Calculated properties

Calculations on Rb2BaOsO6 (space group R-3) with r2SCAN with spin–orbit coupling yield a spin splitting of the valence band of 0.00 meV, a VB spin-splitting coefficient α of 0.00 eV Å, a conduction-band spin splitting Δ_c of 0.00 meV and a spin-splitting parameter α of the conduction band of 0.00 eV Å.
With r2SCAN with spin–orbit coupling, we obtain for RbCuC2 (space group P42/mmc) a spin splitting of the valence band of 0.00 meV, a VB spin-splitting coefficient α of 0.00 eV Å, a conduction-band spin splitting Δ_c of 0.00 meV and a spin-splitting parameter α of the conduction band of 0.00 eV Å.
With r2SCAN with spin–orbit coupling, we obtain for C12H7NO3 (space group P-1) a spin splitting of the valence band of 0.00 meV, a VB spin-splitting coefficient α of 0.00 eV Å, a conduction-band spin splitting Δ_c of 0.00 meV and a spin-splitting parameter α of the conduction band of 0.00 eV Å.
With r2SCAN with spin–orbit coupling, we obtain for Al2GeO4(OH)2 (space group C2/c) a spin splitting of the valence band of 0.00 meV, a VB spin-splitting coefficient α of 0.00 eV Å, a conduction-band spin splitting Δ_c of 0.00 meV and a spin-splitting parameter α of the conduction band of 0.00 eV Å.
Calculations on Y3CuO6 (space group P-1) with r2SCAN with spin–orbit coupling yield a spin splitting of the valence band of 0.00 meV, a VB spin-splitting coefficient α of 0.00 eV Å, a conduction-band spin splitting Δ_c of 0.00 meV and a spin-splitting parameter α of the conduction band of 0.00 eV Å.
Calculations on C3H4KN9O3 (space group P-1) with r2SCAN with spin–orbit coupling yield a spin splitting of the valence band of 0.00 meV, a VB spin-splitting coefficient α of 0.00 eV Å, a conduction-band spin splitting Δ_c of 0.00 meV and a spin-splitting parameter α of the conduction band of 0.00 eV Å.
Calculations on Ba2TaN3 (space group Cmcm) with r2SCAN with spin–orbit coupling yield a spin splitting of the valence band of 0.00 meV, a VB spin-splitting coefficient α of 0.00 eV Å, a conduction-band spin splitting Δ_c of 0.00 meV and a spin-splitting parameter α of the conduction band of 0.00 eV Å.
Calculations on Ca2[B3O4(OH)4]Cl (space group P21/c) with r2SCAN with spin–orbit coupling yield a spin splitting of the valence band of 0.00 meV, a VB spin-splitting coefficient α of 0.00 eV Å, a conduction-band spin splitting Δ_c of 0.00 meV and a spin-splitting parameter α of the conduction band of 0.00 eV Å.
With r2SCAN with spin–orbit coupling, we obtain for potassium amidozincate (K2Zn(NH2)4) (space group P21/c) a spin splitting of the valence band of 0.00 meV, a VB spin-splitting coefficient α of 0.00 eV Å, a conduction-band spin splitting Δ_c of 0.00 meV and a spin-splitting parameter α of the conduction band of 0.00 eV Å.
Calculations on Cu2WTe4 (space group I-42m) with r2SCAN with spin–orbit coupling yield a spin splitting of the valence band of 10 meV, a VB spin-splitting coefficient α of 0.31 eV Å and a conduction-band spin splitting Δ_c of 0.00 meV.
With r2SCAN with spin–orbit coupling, we obtain for dicopper oxide (Cu2O) (space group Cmcm) a spin splitting of the valence band of 0.00 meV, a VB spin-splitting coefficient α of 0.00 eV Å, a conduction-band spin splitting Δ_c of 0.00 meV and a spin-splitting parameter α of the conduction band of 0.00 eV Å.
Calculations on C3H6AuIN2S (space group P21/c) with r2SCAN with spin–orbit coupling yield a spin splitting of the valence band of 0.00 meV, a VB spin-splitting coefficient α of 0.00 eV Å, a conduction-band spin splitting Δ_c of 0.00 meV and a spin-splitting parameter α of the conduction band of 0.00 eV Å.